Computed values

Sb-for-Si substitution at the (112)[1-10] symmetric tilt grain boundary in WSi$_{2}$ with the C11b structure, one solute per 0.82 nm² of boundary area
functional: DFT (PBEsol)
remark: not checked against measurements; the solute relaxes over 1 Å off that site
energy change on moving the solute from a substitutional site in bulk WSi$_{2}$ to the most stable segregation site: -1.15 eV